{"formula": "Hf5Zn", "sg": "P4/mmm, #123", "case": "neutral point defect V_Hf (site 2 of 3), 24 atoms per supercell", "xc": "PBEsol", "near-Fermi-level density of states (DOS, window half-width ≈ 0.4 eV) [states/eV per atom]": 1.118}
{"formula": "La7NdRh2Ag6", "sg": "Fmm2, #42", "xc": "HISS", "near-Fermi-level density of states (DOS, window half-width ≈ 0.4 eV) [states/eV per atom]": 0.675, "spin polarisation near the Fermi level [%]": 1.45, "maximum local spin moment [μB]": 1.015}
{"formula": "Mg2Pb2SnS5", "sg": "R3m, #160", "xc": "PET-OMat-S (machine-learned potential)", "bulk modulus B [GPa]": 59}
{"formula": "Ca4Mg(110) surface", "sg": "P-42_1c, #114", "case": "14.9 Å slab", "xc": "MEAM (force field)", "surface formation energy [J/m^2]": 0.37}